First-principles data

When Os at the Ga position in beta-Ga2O3 (Ga site, CN = 6 (O), d_avg = 2.00 Å, M = 3 μB (q = +2), 2 μB (q = +1)) is calculated with r2SCAN (remark: the host also self-traps holes; such barriers missed their lab check, and real ones can be far lower), the classical capture barrier from the configuration-coordinate curves (hole capture at charge +1) is 0.06 eV and the Marcus capture barrier (hole capture at charge +1) is 0.05 eV.
When the As-vacancy pair (As_{N}–V_{N}) in alpha-GaN (total spin moment of 0 μB in the +3 charge state and 1 μB in the +2 charge state, with a metastable structure in the +2 charge state) is calculated with HSE06 (remark: one charge is never the lowest (negative U); from an extrapolated curve; such barriers missed their lab check, and real ones can be far lower), the classical capture barrier from the configuration-coordinate curves (electron capture at charge +3) is 1.01 eV.
We ran r2SCAN on vanadium at the Zr position in monoclinic ZrO2 (net spin moment: 2 μB for charge -1, 3 μB for charge -2) (remark: from an extrapolated curve; such barriers missed their lab check, and real ones can be far lower) and found that its classical capture barrier from the configuration-coordinate curves (electron capture at charge -1) is 0.09 eV and its Marcus capture barrier (electron capture at charge -1) is 0.08 eV.
When the Ge-vacancy pair (Ge_{Si}–V_{Si}) in 4H-SiC (both defect sites at hexagonal (h) Si positions, net magnetization 3 μB in charge state -1 and 2 μB in charge state -2, with charge state -2 in a metastable structure) is calculated with DD-r2SCAN (remark: the spin is unsure; the pair isn't bound at some charges; from an extrapolated curve; such barriers missed their lab check, and real ones can be far lower), the classical capture barrier from the configuration-coordinate curves (electron capture at charge -1) is 0.15 eV.
When N at the O position in anatase TiO2 (net spin moment: 0 μB for charge +7, 1 μB for charge +6) is calculated with HISS (remark: it has rearranged away from the named sites; the same atoms are lower as another defect; one charge is never the lowest (negative U); an unsure charge correction; such barriers missed their lab check, and real ones can be far lower), the classical capture barrier from the configuration-coordinate curves (electron capture at charge +7) is 0.07 eV and the Marcus capture barrier (electron capture at charge +7) is 0.00 eV.
When the Al-O pair (Al_{Si}–O_{N}) in beta-Si3N4 (N site, CN = 3 (Si), d_avg = 1.73 Å, M = 0 μB (q = 0), 1 μB (q = -1)) is calculated with r2SCAN (remark: one charge is never the lowest (negative U); one vibration describes it poorly; such barriers missed their lab check, and real ones can be far lower), the classical capture barrier from the configuration-coordinate curves (hole capture at charge -1) is 0.57 eV.
We ran HSE06 on the P-Sb pair (P_{Ge}–Sb_{Ge}) in diamond-cubic Ge (space group Fd-3m) (net spin moment: 1 μB for charge +1, 0 μB for charge 0) (remark: one charge is never the lowest (negative U); it has rearranged away from the named sites; the pair isn't bound at some charges; one vibration describes it poorly; from an extrapolated curve; such barriers missed their lab check, and real ones can be far lower) and found that its classical capture barrier from the configuration-coordinate curves (electron capture at charge +1) is 0.00 eV, its Marcus capture barrier (electron capture at charge +1) is 0.01 eV and its Marcus capture barrier (hole capture at charge 0) is 0.04 eV.
We ran HISS on the Mg-vacancy pair (Mg_{In}–V_{In}) in bixbyite In2O3 (at In sites with 6 O neighbors (average 2.18 Å) and 6 O neighbors (average 2.19 Å), spin moment 0 μB in the -2 charge state and 1 μB in the -3 charge state, with the -2 charge state in a metastable structure) (remark: one charge is never the lowest (negative U); a lower electronic state was found; the pair isn't bound at some charges; one vibration describes it poorly; such barriers missed their lab check, and real ones can be far lower) and found that its classical capture barrier from the configuration-coordinate curves (electron capture at charge -2) is 1.22 eV.